First-principles data

Formula, Space group, System, Functional, Remark, me* [m₀]
FrLi2P, Pmmn, -, mBEEF, -, 0.26
BaN3Br, P21/m, -, PBEsol, -, 0.97
KLiTlSb, R3m, -, N12, doubtful: the gap is so narrow that the bands may be inverted, 0.27
AcZn2VN4, I-42m, -, r2SCAN+SOC, -, 0.92
Mg2Zn3O5, C2, -, r2SCAN, -, 0.28
K2MoOF5, I4mm, -, PBEsol, doubtful, 6.04
InSb5Se4Te5, Cm, "ultrathin sheet, 2L", r2SCAN+D3(BJ), doubtful, 0.30
Mg2PbSiP4, I-4, -, r2SCAN+D3(BJ), -, 0.35
InAl3Ga2PAs5, Cm, -, r2SCAN, -, 0.11
K2SCl4Br2, I4/m, -, PBEsol, -, 0.46
Hf4PdPtNi2Si4, Pm, -, LDA, -, 0.82
MgGeAsP, I212121, -, mTASK, -, 0.46
SbAt3, R-3, -, r2SCAN+D3(BJ), -, 0.36
Cs2NH5, Cm, -, TASK, doubtful, 1.04
InGaSSe, P3m1, "ultrathin sheet, 4L", r2SCAN+D3(BJ), -, 0.19
NiC4N2H8O4, C2/m, "sheet, 2 layers", HSEsol, -, 2.87
MoTe2, P-6m2, "ultrathin sheet, 2L", EV93, -, 0.54
Ca2AlGa3B4O14, R3, -, r2SCAN, -, 0.60
CsRbMg2P2, P4mm, -, TPSS, -, 0.28
BeAg2SnS4, I-4, -, PBEsol, -, 0.16
CsCuCdSeS, C2/m, -, r2SCAN+rVV10, -, 0.33
SnPt2O6, C2/m, -, PBEsol, doubtful, 1.02
KNaLa2Sn4O12, I4/mmm, -, r2SCAN, -, 0.24
Mg2ZnSn5O8, Pmm2, -, LDA, -, 0.53